Calculated properties

Q: What does DFT-r2SCAN give for a Ga atom (bonded to 4 O; 3.53 Å from the defect) at interstitial H (charge -1; as H on metal; nearest metals Zn at 1.6 Å, Zn at 1.9 Å, In at 2.5 Å, Zn at 2.7 Å and In at 2.8 Å) in amorphous InGaZnO4 (cooled at 3 K/ps) (remark: not checked against measurements; a learned potential made the glass; usually not the lowest form at this charge; includes a lasting rearrangement of the glass; without the cell's charged background, about 0.2 eV higher per unit of positive charge; with the core hole its sign may differ)?
A: The ΔEB(Ga 1s, initial state) with respect to the pristine-film Ga average is -0.26 eV and the defect-induced initial-state shift in the Ga 1s binding energy of the same atom is 0.00 eV.